DFT results

isolated W atom on suspended single-layer h-BN containing a V_B, strained 4% biaxially in tension, at the transition state for passing through; r2SCAN+rVV10; vertical distance from the sheet midplane 0.08 Å; Bader charge of W 1.49 e; atomic moment of tungsten by Hirshfeld analysis 0.67 Bohr magnetons; total magnetization 1 Bohr magnetons; nearest-neighbor W–N distance 1.83 Å; distortion energy of the sheet 0.67 eV
clean Ir(111), surface Ir atom (bonded to H and 9 Ir; level with the adsorbate-free surface's top heavy atom; one of 5 alike) beside reacted H2Se (split into Se (on Ir) and 2 × H (on Ir)), coverage 0.98 per nm²; PBEsol ΔSCF on r2SCAN+rVV10 geometries (remark: its lab check passed, but had no case like this; other products may be lower); Ir 4f7/2 core-electron binding energy (CEBE) from E_F on a scale anchored to one measured line 60.37 eV; Ir 4f7/2 BE shift from the substrate signal -0.44 eV
H-terminated Si(100)-(2×1), one H per surface dimer atom, full inhibitor layer of acetylacetone (enol) (bound by Hacac + H* → C5H7O2* + H2), 1.18 nm² cell, 3.4 molecules per nm²; r2SCAN+rVV10 (remark: this layer may not form); largest gap diameter with the least tightly bound molecule missing 3.8 Å; vdW surface coverage fraction 0.88; largest opening diameter 1.8 Å; mean h_top of the molecules, measured from the surface 5.5 Å
amorphous SiO2 with 4.1 OH per nm², carrying the product of O-H* + Ru(dmpd)2 → O-Ru(dmpd)* + Hdmpd, reaction Ru(dmpd)* + H2 → RuH* + Hdmpd, 1.45 nm² cell; rev-vdW-DF2//r2SCAN+rVV10 (remark: not checked against measurements; a spin crossing wasn't calculated; one patch of a glass that a learned potential made; the precursor's own reaction is doubtful; the slab has a lower form); activation energy E_a referenced to the adsorbed state 0.40 eV; transition-state level, with the zero of energy at the separated reactants -0.12 eV
gaseous LiI⁻, doublet, anion of: lithium iodide; ωB97X-D3(BJ); q_Hirshfeld(Li) -0.38 e; q_Hirshfeld(I) -0.62 e; net Hirshfeld spin population at the Li site 0.97; net Hirshfeld spin population at the I site 0.03
amorphous InGaZnO4 (cooled at 3 K/ps), O atom (bonded to 1 In, 1 Ga and 1 Zn; 3.33 Å from the defect) at an O vacancy holding one H (charge -1; as H on metal; the missing O was bonded to 2 In and 1 Zn; nearest metals Zn at 1.4 Å, Ga at 1.5 Å, In at 2.4 Å, Zn at 2.9 Å and Zn at 3.5 Å); LAK on r2SCAN geometries (remark: such values missed their lab check; a learned potential made the glass; metals trap two of the electrons, and in HSE06 such forms are almost never as stable as charge +1); nuclear quadrupole coupling constant C_Q of ¹⁷O 4.76 MHz
MgO (Fm-3m), interstitial Fe, charge +2, 4 unpaired electrons; GGA-PBEsol; d(Fe–O) for the 2 closest O atoms 1.78 Å; k_stretch(Fe–O) for the 2 nearest O atoms 19.8 eV/Å²; distance from Fe to each of its 3rd to 4th closest O neighbors 2.04 Å; radial force constant per pair for the 3rd to 4th shortest Fe–O distances 5.7 eV/Å²; d(Fe–Mg) for the 2 closest Mg atoms 2.19 Å; k_stretch(Fe–Mg) for the 2 nearest Mg atoms 11.8 eV/Å²
HfC (Fm-3m, #225), neutral C vacancy, rich limits set by the pure elements or spontaneous vacancies, ignoring other compounds; PBEsol on r2SCAN geometries (remark: not checked against measurements); formation energy in the Hf-rich limit 0.00 eV; formation energy in the C-rich limit 1.22 eV
4H-SiC, Fe at the C position, 4H polytype, quasi-cubic (k) C site, neutral, Fe relaxed off the site, like an interstitial beside a vacancy, 1e20 defects/cm³; r2SCAN + T-matrix and Boltzmann transport (remark: this method missed its lab check); average phonon-defect scattering rate at 2 THz 0.71 ns⁻¹; average phonon-defect scattering rate at 3 THz 6.9 ns⁻¹; average phonon-defect scattering rate at 4 THz 180 ns⁻¹; average phonon-defect scattering rate at 6 THz 220 ns⁻¹; average phonon-defect scattering rate at 8 THz 150 ns⁻¹; average phonon-defect scattering rate at 12 THz 150 ns⁻¹
dissociative electron ionisation of an isolated CrO2Br molecule into CrOBr⁺, atomic oxygen and 2 outgoing electrons; ωB97M-V//ωB97X-D3(BJ) (remark: not checked against measurements; unsure, as CCSD(T) disagrees; a ground state's spin is unsure); reaction threshold energy from thermochemistry at 0 K 13.36 eV
unfunctionalized TiN(100), ordered monolayer of the phosphonic acid C12H27O3P (R-PO(OH)2 → RPO3* + H2, R = dodecyl), 3.74 molecules per nm², 1 per cell; r2SCAN+rVV10 on rev-vdW-DF2 geometries (remark: this kind of calculation missed its lab check; such changes were mostly too negative); Φ_coated − Φ_uncoated 0.84 eV
monoclinic Ga2O3, Ca at the Ga position, octahedral Ga site, charge -1, no free-carrier scattering, 1e20 defects/cm³, averaged over directions; r2SCAN + T-matrix and Boltzmann transport (remark: this method missed its lab check on dopants that give free carriers); lattice thermal conductivity κ_L at room temperature in the mass-only approximation for defect scattering 18.4 W m⁻¹ K⁻¹
OH-covered amorphous HfO2 (6.7 nm⁻²) at a HCl coverage of 0.8 nm⁻², reaction HCl(g) → HCl(surface, split or whole), 1.20 nm² cell; HSE06//r2SCAN+rVV10 (remark: not checked against measurements; a rebuilt layer, which a real surface needn't reach; one patch of a glass that a learned potential made); integral reaction energy at this coverage, averaged from zero coverage -1.24 eV
gaseous MoSCl3⁻, triplet, anion of: trichlorosulfidomolybdenum; ωB97X-D3(BJ); Mo–S interatomic distance 2.113 Å; Mo(center)–Cl(ligand) distance 2.317 Å; Cl–Mo–Cl interatomic angle 105 deg; θ(Cl–Mo–S) 114 deg
gas-phase reaction Mo(NMe2)4 + NH3 → Mo(NH2)(NMe2)3 + HNMe2; transition-state theory on r2SCAN-D4//PBE0-D3(BJ) (remark: not checked against measurements; the barrier from the reactants' complex may be much higher); base-10 logarithm of the per-molecule reaction rate in s⁻¹ at 200 °C and p(co-reactant) = 100 Pa -3.7; base-10 logarithm of the per-molecule reaction rate in s⁻¹ at 300 °C and p(co-reactant) = 100 Pa -2.7; base-10 logarithm of the per-molecule reaction rate in s⁻¹ at 400 °C and p(co-reactant) = 100 Pa -1.9
isolated system of one neutral gold atom and one neutral thallium atom, lowest electronic state found, relative to the separate atoms; scalar-relativistic PBE0 (remark: not checked against measurements; lacks spin-orbit coupling, which matters here); potential energy of interaction with the atoms 1.2 Å apart 163.7 eV; potential energy of interaction with the atoms 1.3 Å apart 107.4 eV; potential energy of interaction with the atoms 1.4 Å apart 70.68 eV; potential energy of interaction with the atoms 1.5 Å apart 45.75 eV; potential energy of interaction with the atoms 1.6 Å apart 28.96 eV; potential energy of interaction with the atoms 1.8 Å apart 10.27 eV
the reaction CH3C(O)2CHC(CH3)O* → CH3C(O)2CHC(CH2)O* + H* on Rh(211); rev-vdW-DF2 (remark: this method missed its lab check); energy barrier for the surface reaction from the adsorbed initial state 0.31 eV
Ru(0001), with a quarter layer of O in hcp hollows (2×2), C atom (bonded to H, 2 C and Ru, and to Ru of the surface) of intact adsorbed RuCp2, coverage 0.99 per nm²; RPBE ΔSCF on r2SCAN+rVV10 geometries (remark: its lab check passed, but had no case like this); C 1s core-electron binding energy (CEBE) from E_F on a scale anchored to one measured line 284.56 eV
Cu (Fm-3m, #225), substitutional Zr solute on the Cu site at a coherent (111) twin boundary; r²SCAN; net atomic charge of Zr from Bader analysis, site nearest the fault plane 1.52 e; nearest-neighbor distance of Zr on the site nearest the fault plane 2.62 Å; net atomic charge of Zr from Bader analysis, far from the fault 1.51 e; shortest bond length of Zr in the bulk-like region away from the fault 2.618 Å; V_rel (far from the fault) 11.9 Å3
SiO2-covered Si(111), model's 36 Si atoms bonded to four O in the amorphous SiO2 in a stack; PBEsol on HSE06 geometries (remark: atoms' shifts narrowly missed their lab check; one small model of the interface; the frozen core made Si's shifts 12% too large in test molecules; includes this model's interface dipole); mean Si 2p chemical shift (initial state) from the average binding energy in the bulk-like Si region 1.25 eV; initial-state Si 2p XPS shift (minimum, referenced to the average peak position inside the Si) 0.92 eV; max. initial-state Si 2p BE shift (vs. mean BE in the Si interior) 1.58 eV
substitutional O at the B site with an adjacent H adatom in a freestanding h-BN monolayer; rev-vdW-DF2; stable charge state at midgap Fermi level 0.00 e
*Al(CH3)3Cl → *Al(CH3)3 + *Cl on theta-CuAl2(001) (Al-terminated); harmonic transition-state theory on RPBE//rev-vdW-DF2 (remark: no saddle, as the path falls straight to the products); log10(k_1/s⁻¹), forward step, T = 200 °C 4.6; log10(k_1/s⁻¹), forward step, T = 300 °C 5.6; log10(k_1/s⁻¹), forward step, T = 400 °C 6.4; lg(k_rev/s⁻¹) at 300 °C, site-normalised, unit coverages 4.7
Be-doped ZnO (P63mc, 6.25% of Zn sites substituted, 2.6×10²¹ cm⁻³), periodic array of neutral dopants, at the undoped r2SCAN lattice, no spin-orbit coupling; TASK on r2SCAN geometries (remark: not checked against measurements); VBM energy of the doped crystal relative to the pristine VBM, after alignment at the host cores -0.073 eV; valence-band-edge spectral weight after doping 87 %; Be character of the VBM 0.0 %; E_C(doped) − E_C(undoped) with the host cores aligned 0.047 eV; conduction-band-edge spectral weight after doping 99 %; Be character of the CBM 1.7 %
gas-phase dissociation ZrCp2Cl → ZrCpCl + Cp; B2GP-PLYP-D3(BJ)//ωB97X-D3(BJ) (remark: not checked against measurements); D_0 4.69 eV